DFT results

Task: estimate the BEEF-vdW result for the (010) surface plane of Ta3Nb2C5 (tantalum niobium carbide) (Immm) (d_slab = 8.9 Å) (remark: doubtful: it includes the strain energy of another functional's geometry).
Answer: specific surface energy 1.6 J/m2

Q: What does DFT-r2SCAN give for the (100) surface plane of BaPt4Si4 (barium platinum silicide) (I4/m) (d_slab = 16.9 Å)?
A: The specific surface energy is 1.3 J/m2.

Q: What does DFT-HSE06 give for the (100) surface plane of Ta2WB2 (tantalum tungsten boride) (P4/mbm) (d_slab = 12.1 Å) (remark: doubtful: it includes the strain energy of another functional's geometry)?
A: The specific surface energy is 4.1 J/m2.

Task: estimate the DFT-PBEsol result for the (110) surface plane of Pd-Au-Cu-Sn compound Pd2Au3CuSn6 (C2/m) (d_slab = 12.3 Å).
Answer: specific surface energy 1.0 J/m2

Q: What does DFT-r2SCAN give for gamma-manganese(II) selenide(10-10) surface (d_slab = 3.6 Å) (remark: not the ground state)?
A: The specific surface energy is 0.4 J/m2.

Task: estimate the DFT-r2SCAN result for the (101) surface plane of Ag-Zn compound AgZn4 (I4/mmm) (d_slab = 8.2 Å).
Answer: specific surface energy 0.8 J/m2

Q: What does DFT-PBEsol give for the (11-20) surface plane of SnZrBr6 (tin zirconium bromide) (R-3) (d_slab = 10.2 Å)?
A: The specific surface energy is 0.2 J/m2.

Q: What does DFT-r2SCAN give for the (100) surface of Co5Pt4Ni4 (I4/m) (9.2 Å film)?
A: The specific surface energy is 2.3 J/m2.

Task: estimate the r²SCAN+SOC result for the (10-10) surface plane of La-Ir-Pt-Sn compound La3Ir2PtSn3 (P-62m) (d_slab = 6.5 Å) (remark: doubtful: it includes the strain energy of another functional's geometry).
Answer: specific surface energy 1.1 J/m2

Task: estimate the MACE-MPA-0 (machine-learned potential) result for the (10-10) surface of Ca3AgGa3Sn2 (P-62m) (12.5 Å film).
Answer: specific surface energy 0.7 J/m2

Q: What does r²SCAN+SOC give for the (10-10) surface of La3Rh2In3 (P-62m) (6.6 Å film) (remark: doubtful: it includes the strain energy of another functional's geometry)?
A: The specific surface energy is 0.9 J/m2.

Q: What does vdW-DF give for the (100) surface plane of CsRh2As2 (cesium rhodium arsenide) (I4/mmm) (d_slab = 8.0 Å) (remark: doubtful: it includes the strain energy of another functional's geometry)?
A: The specific surface energy is 0.8 J/m2.

Task: estimate the SevenNet-l3i5 (machine-learned potential) result for the (0001) surface of TaZn3 (P63/mmc) (15.5 Å film).
Answer: specific surface energy 1.2 J/m2

Task: estimate the EAM (force field) result for the (001) surface plane of Pd-Ag compound Pd5Ag2 (C2/c) (d_slab = 3.6 Å).
Answer: specific surface energy 1.7 J/m2

Task: estimate the r²SCAN+SOC result for the (100) surface plane of Ba-Ag-Al compound BaAg2Al2 (P4/nmm) (d_slab = 4.6 Å) (remark: doubtful: it includes the strain energy of another functional's geometry).
Answer: specific surface energy 0.8 J/m2

Task: estimate the DFT-HSE06 result for the (11-20) surface plane of Ba3As (barium arsenide) (R-3m) (d_slab = 9.2 Å) (remark: doubtful: it includes the strain energy of another functional's geometry).
Answer: specific surface energy 0.4 J/m2

Q: What does DFT-r2SCAN give for the (110) surface plane of Sc-Zr-Ru compound ScZr5Ru4 (P4/mmm) (d_slab = 9.2 Å)?
A: The specific surface energy is 1.8 J/m2.

Task: estimate the vdW-DF-cx result for the (001) surface plane of Mg3WN3 (magnesium tungsten nitride) (Cmcm) (d_slab = 6.6 Å) (remark: doubtful: it includes the strain energy of another functional's geometry).
Answer: specific surface energy 1.4 J/m2

Q: What does PET-OMAD-S (machine-learned potential) give for the (100) surface plane of Nb-W compound NbW4 (C2/m) (d_slab = 19.4 Å)?
A: The specific surface energy is 3.6 J/m2.

Q: What does DFT-PBEsol give for the (100) surface plane of Mo-Pt-Pd compound Mo2PtPd6 (C2/m) (d_slab = 11.0 Å)?
A: The specific surface energy is 2.1 J/m2.

Q: What does DFT-PBEsol give for the (100) surface plane of Ti2IrSi2 (titanium iridium silicide) (P4/mbm) (d_slab = 12.2 Å)?
A: The specific surface energy is 2.4 J/m2.

Task: estimate the PET-MAD-S 1.6 (machine-learned potential) result for the (100) surface plane of Ca-Pd-Bi compound Ca2Pd2Bi (P4/mbm) (d_slab = 7.8 Å).
Answer: specific surface energy 0.8 J/m2

Task: estimate the r²SCAN+D4 result for bismuth fluoride(100) surface (Pnma) (d_slab = 6.5 Å).
Answer: specific surface energy 0.5 J/m2

Q: What does DFT-HSE06 give for the (100) surface plane of Ta-Nb-Ru compound TaNb2Ru5 (Pbam) (d_slab = 5.4 Å) (remark: doubtful: it includes the strain energy of another functional's geometry)?
A: The specific surface energy is 3.1 J/m2.

Task: estimate the r²SCAN+D4 result for lithia(110) surface (P4_2/mnm) (d_slab = 9.1 Å).
Answer: specific surface energy 0.8 J/m2

Task: estimate the r²SCAN-L result for the (0001) surface of ScPt2Zn2Ga2 (R-3m) (13.8 Å film) (remark: doubtful: it includes the strain energy of another functional's geometry).
Answer: specific surface energy 1.1 J/m2

Q: What does PET-OMat-S (machine-learned potential) give for the (010) surface of CsZnAs (C2/m) (6.3 Å film)?
A: The specific surface energy is 0.3 J/m2.

Q: What does DFT-HSE06 give for the (100) surface plane of Ta3Ge2 (tantalum germanide) (P4/mbm) (d_slab = 13.6 Å) (remark: doubtful: it includes the strain energy of another functional's geometry)?
A: The specific surface energy is 2.2 J/m2.

Task: estimate the HISS result for the (100) surface plane of In3BiTe4 (indium bismuth telluride) (I4/mmm) (d_slab = 12.5 Å) (remark: doubtful: it includes the strain energy of another functional's geometry).
Answer: specific surface energy 0.2 J/m2

Task: estimate the r²SCAN+D3(BJ)+SOC result for the (010) surface of BaScCuSe3 (P21/m) (8.0 Å film) (remark: doubtful: it includes the strain energy of another functional's geometry).
Answer: specific surface energy 0.7 J/m2

Q: What does DFT-HSE06 give for the (101) surface of MoNi4 (I4/m) (6.0 Å film) (remark: doubtful: it includes the strain energy of another functional's geometry)?
A: The specific surface energy is 2.9 J/m2.

Q: What does DFT-PBEsol give for the (100) surface plane of Rh-In compound Rh3In (Pmmn) (d_slab = 6.8 Å)?
A: The specific surface energy is 1.7 J/m2.